Calculated properties

We ran PET-MAD-S 1.6 (machine-learned potential) on zinc lead tin sulfide (Zn2Pb3SnS6) (space group P3m1) (remark: doubtful: it relaxed to a cell whose proportions differ from the given one's by over 8%) and found that its average volume per atom is 25.3 Å^3/atom.